We ran RPBE + Boltzmann transport with electron-phonon scattering on rock-salt ZrP (remark: the same calculation in r2SCAN missed its lab check on Hall coefficients for a constant mean free path) and found that its ordinary Hall coefficient R0 in the weak-field limit at 295 K (negative for electron-like carriers) is -3.44 ×10⁻¹⁰ m³/C and its phonon-limited μH(295 K) is 12 cm²/(V s).
When (benzene)(1,3-cyclohexadiene)ruthenium adsorbed on a-Ta2O5 with an OH site density of 4.7 sites/nm² (1.27 nm² cell, gas at 10 Pa) is calculated with transition-state theory on HSE06-D3(BJ)//r2SCAN+rVV10 (remark: not checked against measurements; one patch of a glass that a learned potential made; the slab has a lower form), the log10 of the equilibrium fractional coverage of the molecular (non-dissociated) precursor state at 250 °C, ignoring its reactions is -0.9.